First-principles data

Q: What does r2SCAN meta-GGA give for rhombohedral CsMgH3 (space group R-3m, #166)?
A: The magnetic moment is 0.00 Bohr magnetons per atom.

Task: estimate the r2SCAN+U result for orthorhombic Ni2ZrO5 (space group Cmcm, #63).
Answer: cell volume per atom 11.6 Å³ per atom

Q: What does r2SCAN+U give for monoclinic CsBaFe3O6 (space group P21, #4)?
A: The D_calc is 4.21 g/cm3.

Task: estimate the r2SCAN meta-GGA result for monoclinic Ru3O4 (space group P2/m, #10).
Answer: formation enthalpy -0.95 eV atom⁻¹